First-principles data

We ran DFT-r2SCAN on InGa$_2$N$_2$As [Imm2, no. 44] and found that its formation energy is -0.23 eV per atom. We ran optB88-vdW on CaP$_2$N$_4$ [Cc, no. 9] (remark: doubtful: it includes the strain energy of another functional's geometry) and found that its formation energy is -1.07 eV per atom. We ran DFT-PBEsol on CoCu$_5$Al$_6$ [C2/m, no. 12] and found that its formation energy is -0.28 eV per atom. When ordered Rb$_{0.5}$Na$_{2.5}$P [P3m1, no. 156] is calculated with DFT-r2SCAN, the formation energy is -0.41 eV per atom. When AlNiCu$_4$ [P4/mmm, no. 123] is calculated with SevenNet-l3i5 (machine-learned potential), the formation energy is -0.04 eV per atom. We ran r²SCAN+D3(BJ) on In2SMoO8 [Cmmm] and found that its formation energy is -1.49 eV per atom. When La$_4$O$_4$TeS [Cmmm, no. 65] is calculated with DFT-PBEsol, the formation energy is -3.11 eV per atom. When Y2RuSi [P4/mmm] is calculated with DFT-HSE06, the formation energy is -0.54 eV per atom.